{"compound": "amorphous In-Ga-O with In:Ga = 1:5", "system": "O atom (bonded to 1 In and 3 Ga at 1.90 to 2.20 Å), defect-free, quenched sample 7", "method": "r2SCAN meta-GGA", "remark": "such values missed their lab check; a learned potential made the glass", "electric quadrupole coupling constant C_Q of the O-17 nucleus [MHz]": 3.14, "quadrupolar asymmetry parameter ηQ": 0.09}
{"compound": "non-crystalline In–Ga–Zn oxide with [In]:[Ga]:[Zn] = 2:1:2", "system": "O atom (bonded to 1 In, 2 Ga and 1 Zn at 1.88 to 2.27 Å), defect-free, quenched sample 7", "method": "HSE06 on r2SCAN geometries", "remark": "such values missed their lab check; a learned potential made the glass; the sign means little, as η is near 1", "electric quadrupole coupling constant C_Q of the O-17 nucleus [MHz]": 2.05}
{"compound": "amorphous Ga-Zn-O with Ga:Zn = 2:1", "system": "O atom (bonded to 1 Ga and 2 Zn at 1.85 to 1.94 Å), defect-free, quenched sample 8", "method": "HSE06 on r2SCAN geometries", "remark": "such values missed their lab check; a learned potential made the glass", "electric quadrupole coupling constant C_Q of the O-17 nucleus [MHz]": 5.06}
{"compound": "amorphous In-Ga-Zn oxide (In:Ga:Zn = 1:4:1)", "system": "O atom (bonded to 1 In, 2 Ga and 1 Zn; 3.08 Å from the defect) at interstitial H (charge +1; as a hydroxyl; nearest metals Ga at 2.2 Å, Zn at 2.4 Å, Ga at 2.7 Å, In at 2.8 Å and In at 2.9 Å)", "method": "HSE06 on r2SCAN geometries", "remark": "such values missed their lab check; a learned potential made the glass", "electric quadrupole coupling constant C_Q of the O-17 nucleus [MHz]": -1.67}
{"compound": "amorphous In-Zn-O with In:Zn = 1:1", "system": "O atom (bonded to 2 In and 2 Zn; 2.49 Å from the defect) at an O vacancy with one H 4.1 Å away (charge -1; as H on metal; the missing O was bonded to 2 In and 2 Zn; the metals nearest to the vacant site are Zn at 1.6 Å, In at 1.8 Å, In at 2.5 Å, In at 3.1 Å and Zn at 3.3 Å)", "method": "r2SCAN meta-GGA", "remark": "such values missed their lab check; a learned potential made the glass; metals trap two of the electrons, and in HSE06 such forms are almost never as stable as charge +1", "electric quadrupole coupling constant C_Q of the O-17 nucleus [MHz]": -2.62, "quadrupolar asymmetry parameter ηQ": 0.66}
{"compound": "amorphous In-Ga-O with In:Ga = 1:2", "system": "O atom (bonded to 1 In and 3 Ga; 3.11 Å from the defect) at an O vacancy holding two H (charge +2; as one H on metal and a hydroxyl; the missing O was bonded to 3 Ga; nearest metals Ga at 1.8 Å, Ga at 2.3 Å, Ga at 2.7 Å, Ga at 3.0 Å and Ga at 3.0 Å)", "method": "HSE06 on r2SCAN geometries", "remark": "such values missed their lab check; a learned potential made the glass; the sign means little, as η is near 1", "electric quadrupole coupling constant C_Q of the O-17 nucleus [MHz]": -3.30}
{"compound": "amorphous In-Ga-Zn oxide (In:Ga:Zn = 2:1:3)", "system": "O atom (bonded to 1 In, 1 Ga and 2 Zn; 3.44 Å from the defect) at interstitial H (charge -1; as a hydroxyl; nearest metals Zn at 2.3 Å, Zn at 2.3 Å, Zn at 2.5 Å, Zn at 2.6 Å and Zn at 2.8 Å)", "method": "r2SCAN meta-GGA", "remark": "such values missed their lab check; a learned potential made the glass; metals trap two of the electrons, and in HSE06 such forms are almost never as stable as charge +1; includes a lasting rearrangement of the glass", "electric quadrupole coupling constant C_Q of the O-17 nucleus [MHz]": 2.26, "quadrupolar asymmetry parameter ηQ": 0.57}
{"compound": "amorphous In-Ga-Zn oxide (In:Ga:Zn = 2:3:1)", "system": "O atom (bonded to 1 In, 1 Ga and 2 Zn at 1.92 to 2.29 Å), defect-free, quenched sample 5", "method": "HSE06 on r2SCAN geometries", "remark": "such values missed their lab check; a learned potential made the glass", "electric quadrupole coupling constant C_Q of the O-17 nucleus [MHz]": -2.26}
{"compound": "amorphous In-Zn-O with In:Zn = 2:1", "system": "O atom (bonded to 3 In and 1 Zn at 2.00 to 2.55 Å), defect-free, quenched sample 7", "method": "r2SCAN meta-GGA", "remark": "such values missed their lab check; a learned potential made the glass", "electric quadrupole coupling constant C_Q of the O-17 nucleus [MHz]": 2.75, "quadrupolar asymmetry parameter ηQ": 0.30}
{"compound": "amorphous In-Zn-O with In:Zn = 1:5", "system": "O atom (bonded to 1 In and 3 Zn; 2.69 Å from the defect) at interstitial H (charge -1; as H on metal; nearest metals Zn at 1.6 Å, In at 1.9 Å, Zn at 2.2 Å, Zn at 3.1 Å and In at 3.2 Å)", "method": "LAK on r2SCAN geometries", "remark": "such values missed their lab check; a learned potential made the glass; usually not the lowest form at this charge; includes a lasting rearrangement of the glass", "electric quadrupole coupling constant C_Q of the O-17 nucleus [MHz]": -2.18}
{"compound": "non-crystalline In–Ga–Zn oxide with [In]:[Ga]:[Zn] = 10:1:1", "system": "O atom (bonded to 4 In at 2.07 to 2.27 Å), defect-free, quenched sample 7", "method": "HSE06 on r2SCAN geometries", "remark": "such values missed their lab check; a learned potential made the glass", "electric quadrupole coupling constant C_Q of the O-17 nucleus [MHz]": 2.33}
{"compound": "non-crystalline In–Ga–Zn oxide with [In]:[Ga]:[Zn] = 4:1:1", "system": "O atom (bonded to 4 In; 3.70 Å from the defect) at interstitial H (charge +1; as a hydroxyl; nearest metals Zn at 2.4 Å, Ga at 2.5 Å, In at 2.6 Å, In at 2.8 Å and In at 2.9 Å)", "method": "LAK on r2SCAN geometries", "remark": "such values missed their lab check; a learned potential made the glass", "electric quadrupole coupling constant C_Q of the O-17 nucleus [MHz]": -2.26}
{"compound": "amorphous In-Ga-O with In:Ga = 1:1", "system": "O atom (bonded to 1 In and 2 Ga; 2.88 Å from the defect) at interstitial H (charge -1; as a hydroxyl; nearest metals In at 2.5 Å, In at 2.5 Å, In at 2.6 Å, In at 2.8 Å and Ga at 3.0 Å)", "method": "r2SCAN meta-GGA", "remark": "such values missed their lab check; a learned potential made the glass; metals trap two of the electrons, and in HSE06 such forms are almost never as stable as charge +1; includes a lasting rearrangement of the glass", "electric quadrupole coupling constant C_Q of the O-17 nucleus [MHz]": 4.67, "quadrupolar asymmetry parameter ηQ": 0.48}
{"compound": "amorphous Ga-Zn-O with Ga:Zn = 1:5", "system": "O atom (bonded to 5 Zn at 1.94 to 2.26 Å), defect-free, quenched sample 7", "method": "r2SCAN meta-GGA", "remark": "such values missed their lab check; a learned potential made the glass", "electric quadrupole coupling constant C_Q of the O-17 nucleus [MHz]": 2.43, "quadrupolar asymmetry parameter ηQ": 0.40}
{"compound": "non-crystalline In–Ga–Zn oxide with [In]:[Ga]:[Zn] = 5:1:3", "system": "O atom (bonded to 3 In and 1 Zn; 3.26 Å from the defect) at interstitial H (charge +1; as a hydroxyl; nearest metals Zn at 2.3 Å, Zn at 2.4 Å, Zn at 2.6 Å, In at 2.8 Å and Zn at 3.0 Å)", "method": "HSE06 on r2SCAN geometries", "remark": "such values missed their lab check; a learned potential made the glass", "electric quadrupole coupling constant C_Q of the O-17 nucleus [MHz]": -2.50}
{"compound": "amorphous Ga-Zn-O with Ga:Zn = 1:2", "system": "O atom (bonded to 4 Zn; 2.82 Å from the defect) at an O vacancy holding two H (charge +2; as one H on metal and a hydroxyl; the missing O was bonded to 1 Ga and 3 Zn; nearest metals Ga at 1.7 Å, Zn at 2.1 Å, Zn at 2.3 Å, Zn at 2.9 Å and Ga at 3.4 Å)", "method": "LAK on r2SCAN geometries", "remark": "such values missed their lab check; a learned potential made the glass; the sign means little, as η is near 1", "electric quadrupole coupling constant C_Q of the O-17 nucleus [MHz]": -1.13}